Computed values

gas-phase ion-pair formation e⁻ + InH(OtBu) → InH⁻ + OtBu⁺ (rearranged) + e⁻ by CCSD(T)//ωB97X-D3(BJ) (remark: not checked against measurements) -> thermodynamic threshold (T = 0 K) 7.61 eV
cleavage of the Ge–O bond in Ge(OH)<sub>3</sub>-OH by aqueous HF<sub>2</sub>⁻, 3 additional explicit H₂O, etchant at 1 mol L⁻¹, associative reaction path by PBE0-D3(BJ)/SMD//B3LYP-D4 (remark: this method missed its lab check) -> Gibbs free energy of the reactant complex relative to the separated reactants at 25 °C 6.6 kJ mol⁻¹, Gibbs free energy of the first transition state (Ge-F bond formation) relative to the separated reactants at 25 °C 30.4 kJ mol⁻¹, G<sub>rel</sub> of the 1st intermediate (adduct, T = 25 °C, referenced to separated reactants) 12.5 kJ mol⁻¹, free energy of the second transition state (2 hydrogen transfers) with respect to the isolated reactants at 25 °C 21.1 kJ mol⁻¹, Gibbs energy ΔG of the 2nd intermediate (addition complex) relative to the infinitely separated reactants at 25 °C 16.0 kJ mol⁻¹, free energy of the third transition state (Ge-O bond breaking) with respect to the isolated reactants at 25 °C 25.2 kJ mol⁻¹
LaF3(0001), reaction La* + 3 F* + 2 C2H6(g) → La vacancy + LaF(C2H5)2(g) + 2 HF(g) at a top La atom (originally bonded to 9 F), 1.33 nm² cell by r²SCAN+rVV10 (remark: this method missed its lab check on which materials etch) -> ΔE<sub>rxn</sub> per atom removed (overall reaction) 11.87 eV
hydroxylated α-cristobalite SiO<sub>2</sub>(101) (single silanols, 4.9 OH/nm²), adsorbed product of the step O-HfCl3* + N2H4 → O-HfCl2(NHNH2)* + HCl (earlier: HfCl4 binds at O-H and loses Cl as HCl), surface coverage 0.61 nm⁻² by r²SCAN on r²SCAN+rVV10 geometries (remark: the product may have lower forms) -> vacuum-level shift upon adsorption (vs. the adsorbate-free surface) 0.01 eV
isolated neutral Na–As diatomic system, Na → As (at rest), vs. E<sub>lab</sub>, classical scattering on the repulsive part of V(r), lowest state found by scalar-relativistic r²SCAN (remark: not checked against measurements) -> nuclear stopping cross-section ε<sub>n</sub> at an incident energy of 131 eV 136 eV Å², nuclear stopping cross-section ε<sub>n</sub> at an incident energy of 392 eV 242 eV Å², nuclear stopping cross-section ε<sub>n</sub> at an incident energy of 1307 eV 393 eV Å², nuclear stopping cross-section ε<sub>n</sub> at an incident energy of 3921 eV 536 eV Å²
alpha-Al2O3 (R-3c), Ga on Al's site, charge -1, spin 1/2, about C3 symmetry, nucleus: O with 3 Al at 1.81 to 1.92 Å, 2.26 Å from the atom with the most spin, mean of 3 alike by r²SCAN on HSE06 geometries (remark: this charge is never the stable one; in a test radical the isotropic part was over 25% off the all-electron value) -> isotropic ¹⁷O hyperfine constant A<sub>iso</sub> -53.7 MHz, electron–nuclear dipolar coupling constant T for ¹⁷O (A∥ = A<sub>iso</sub> + 2T) -5.27 MHz
amorphous multicomponent oxide with In, Ga and Zn cations in a mole ratio of 2:3:1, O atom (bonded to 2 In, 1 Ga and 1 Zn; to 1 In, 1 Ga and 1 Zn without the defect; 3.42 Å from the defect) at an O vacancy holding one H (charge -1; as H on metal; the missing O was bonded to 1 In, 2 Ga and 1 Zn; nearest metals Zn at 1.5 Å, Ga at 1.8 Å, Ga at 2.1 Å, Zn at 2.6 Å and In at 3.6 Å) by DFT (r2SCAN) (remark: not checked against measurements; a learned potential made the glass; metals trap two of the electrons, and in HSE06 such forms are almost never as stable as charge +1; without the cell's charged background, about 0.2 eV higher per unit of positive charge; with the core hole its sign may differ) -> initial-state O 1s core-level binding energy shift relative to the O average in the defect-free film 0.12 eV, O 1s BE shift (initial state only, same atom, defective minus pristine) 0.13 eV
a-Si<sub>3</sub>N<sub>4</sub> surface bearing 4.3 NH<sub>2</sub> groups and 4.3 NH groups per nm², reaction [C5H7O2]* + Ru(dmbd)(CO)3 → [C5H7O2]Ru(dmbd)(CO)2* + CO (Ru(dmbd)(CO)3 = tricarbonyl(2,3-dimethylbutadiene)ruthenium) at a full inhibitor layer of acetylacetone (enol) (bound by Hacac + NH2* → C5H7O2* + NH3; 3.4 per nm²), supercell area 1.16 nm², p<sub>gas</sub> = 10 Pa by transition-state theory on optB88-vdW//r²SCAN+rVV10 (remark: not checked against measurements; an unconfirmed saddle; its edge-sharing tetrahedra may be unusually reactive; one patch of a glass that a learned potential made; the slab has a lower form; with estimated vibrations) -> common logarithm of the net per-site reaction rate in s⁻¹ at 150 °C, competition from other reactions ignored -10.3, common logarithm of the net per-site reaction rate in s⁻¹ at 250 °C, competition from other reactions ignored -8.4, common logarithm of the net per-site reaction rate in s⁻¹ at 350 °C, competition from other reactions ignored -7.1
a-InGaZnO<sub>4</sub> (cooling rate 3 K/ps), O atom (bonded to 2 In and 1 Ga at 1.83 to 2.14 Å), non-defective cell, melt-quench realization 2 by HSE06 on r²SCAN geometries (remark: such values missed their lab check; a learned potential made the glass) -> ¹⁷O C_Q 5.89 MHz
single carbon atom substituted into the tungsten lattice 4.4 Å beneath the (110) face, optimized geometry has C off its nominal site by rev-vdW-DF2 -> C height above the topmost atoms of the clean surface -4.45 Å, C displacement from the ideal lattice site 1.29 Å, nearest C–W separation 2.13 Å, C Bader charge -1.30 e, maximum host-atom displacement 0.26 Å
HfZrO4 (P21), W on Hf's site, an ordered alloy by r²SCAN with HSE06 band edges (remark: such peaks were too low in GaN) -> peak emission energy E<sub>em</sub> for hole capture at charge +1 (if radiative) 2.22 eV
an isolated pair of neutral Sn and Lu atoms, lowest electronic state found, spin-unrestricted by scalar-relativistic Hartree-Fock (remark: unlike r2SCAN's) -> 2M_S at R = 0.6 Å 5, 2M_S at R = 0.7 Å 5, 2M_S at R = 1.1 Å 5, 2M_S at R = 1.2 Å 3, 2M_S at R = 2.4 Å 3
the reaction SiH2(CH3)2* → SiH(CH3)2* + H* on Ru(0001) by r²SCAN+rVV10//rev-vdW-DF2 (remark: the same calculation in rev-vdW-DF2 missed its lab check; it probably has a faster way to split; no saddle was found on the path; a reactant or product has no intact minimum) -> highest energy on the proposed pathway, relative to the vapour-phase reactant -2.97 eV
Mg-doped polar orthorhombic HfO<sub>2</sub> (Pca2₁) with Mg on 6.25% of cation sites and charge-compensating vacancies on 3.12% of O sites, (111) layer strained biaxially by 0%, random alloy modelled by a single Hf<sub>30</sub>Mg<sub>2</sub>O<sub>62</sub> SQS, no domain walls, long axis as 1 and polarization direction as 3, fluorite taken as the nonpolar reference by DFT (r2SCAN) (remark: not checked against measurements) -> d33,f (clamped film, out-of-plane) -1.04 pm/V
Ir(111) with 25% of its top-layer atoms replaced by Zn by r²SCAN+rVV10 (remark: the program warned about an electronic state; the added element's arrangement is assumed) -> d-band centre of top-layer Ir with respect to E<sub>F</sub> -2.10 eV, d-band centre of top-layer Zn with respect to E<sub>F</sub> -6.70 eV
dissociation of adsorbed CH<sub>3</sub>C(CH<sub>2</sub>)(CH<sub>3</sub>)N into CH<sub>3</sub>C(CH<sub>2</sub>)CH<sub>3</sub>* and N* on Si-terminated Mo<sub>3</sub>Si(110) by rev-vdW-DF2 -> r(C···N) of the scissile bond in the transition structure 2.60 Å, absolute value of the transition-state imaginary frequency, frozen slab 32 1/cm, net Bader charge of the adsorbate at the transition state -1.57 e, zero-point vibrational energy correction to the forward reaction barrier -0.08 eV